clean m-HfO2(-111), surface Hf atom (bonded to 6 O, and to N of the adsorbate; 1.2 Å below the adsorbate-free surface's top heavy atom) beside reacted SiMe2(NMe2)2 (split into C4H12NSi (on Hf and O) and C2H6N (on Hf)), surface coverage 0.76 nm⁻² by PBEsol ΔSCF on r2SCAN+rVV10 geometries (remark: its lab check passed, but had no case like this; its calibration, in a metal, may not carry over; other products may be lower; less sure for a transition metal in a compound) → BE(Hf 4f7/2) relative to E_vac of the surface prior to adsorption (single-line experimental calibration) 20.71 eV